With r2SCAN+rVV10, we obtain for an Al monomer on Ir(110) (remark: this method missed its lab check on metal adatoms; the program warned about an electronic state; the slab's magnetism may be an artefact) an adsorption energy referenced to the isolated gas-phase atom (negative if bound) of -5.774 eV.
With r2SCAN+rVV10, we obtain for an individual cobalt adatom on a two-monolayer pseudomorphic iridium film on Rh(111) (remark: this method missed its lab check on metal adatoms; the program warned about an electronic state; the slab's magnetism may be an artefact; the added element's arrangement is assumed) an adsorption energy referenced to the isolated gas-phase atom (negative if bound) of -4.143 eV.
Calculations on a single W atom adsorbed on the Cu(100) surface at 1/4 ML N coverage with DFT-PBEsol (remark: the same calculation in r2SCAN+rVV10 missed its lab check on metal adatoms; the adatom is metastable, as it's lower once it enters or rearranges the surface; the added element's arrangement is assumed) yield an adsorption energy referenced to the isolated gas-phase atom (negative if bound) of -7.288 eV.
With r2SCAN+rVV10, we obtain for isolated Al_ad on Ni(111) (biaxial tension, ε = 1.5%) (remark: this method missed its lab check on metal adatoms) an adsorption energy referenced to the isolated gas-phase atom (negative if bound) of -4.177 eV.